Computed values

Q: What does r2SCAN + T-matrix and Boltzmann transport give for a substitutional Na impurity at the Zn site in zincite (zinc oxide) (net charge -1 per defect, number density 1 x 10^20/cm^3, scattering by free charge carriers excluded) (remark: this method missed its lab check on dopants that give free carriers; the longest shear waves are probably too slow)?
A: The average phonon-defect relaxation rate 1/τ at 0.5 THz, mass mismatch only is 0.0051 ns⁻¹ and the average phonon-defect relaxation rate 1/τ at 1 THz, mass mismatch only is 0.072 ns⁻¹.

Task: estimate the rev-vdW-DF2//r2SCAN+rVV10 result for the reaction [C4H12NSi]* + Ru(tmm)(CO)3 → [C4H12NSi]Ru(tmm)(CO)2* + CO (Ru(tmm)(CO)3 = tricarbonyl(trimethylenemethane)ruthenium) at a full inhibitor layer of bis(dimethylamino)dimethylsilane (bound by SiMe2(NMe2)2 + H* → SiC4H12N* + C2H7N; 1.8 per nm²), less one molecule per cell, on amorphous Al₂O₃ with 7.2 OH per 100 Å² of surface (lateral cell area: 1.11 nm²) (remark: not checked against measurements; one patch of a glass that a learned potential made; the slab has a lower form).
Answer: reaction energy from the separated reactants to the adsorbed products 0.65 eV and energy of the separated products relative to the separated reactants 0.81 eV

Q: What does binary-encounter-Bethe (BEB) theory on Hartree-Fock orbitals with an ωB97M-V threshold give for gaseous Si(NMe2)2(OiPr) (name: bis(dimethylamido)(isopropoxo)silicon) (remark: not checked against measurements)?
A: The Maxwellian EII rate coefficient at kT_e = 2 eV is 9.9e-16 m³/s, the Maxwellian EII rate coefficient at kT_e = 3 eV is 5.9e-15 m³/s, the Maxwellian EII rate coefficient at kT_e = 5 eV is 3.5e-14 m³/s and the Maxwellian EII rate coefficient at kT_e = 10 eV is 1.8e-13 m³/s.

Task: estimate the ωB97M-V//ωB97X-D3(BJ) result for the reaction SeF₃(g) + e⁻ → SeF₂⁺(g) + F⁻(g) + e⁻ (remark: not checked against measurements).
Answer: reaction threshold energy from thermochemistry at 0 K 9.15 eV